Computed values

Task: estimate the r2SCAN result for Ag2GaAlO4 in P-3m1, no. 164.
Answer: V/N 11 Å^3/atom

Q: What does r2SCAN give for Ho4HgS2 in Cmcm?
A: The V/N is 24 Å^3/atom.